When a free-standing (001) slab of monoclinic (P21/c) ZrO₂ with 6 cation layers (2×1, no adsorbates, 2 Gd_Zr + 1 V_O / 54 Å², dopants mid-film) is calculated with one-shot HSE06 on r2SCAN+rVV10 orbitals and geometries (remark: not checked against measurements; includes the doped film's leaving its phase), the ΔE_sol (host + bixbyite Gd₂O₃ → doped host + monoclinic ZrO₂) is 0.187 eV per Gd.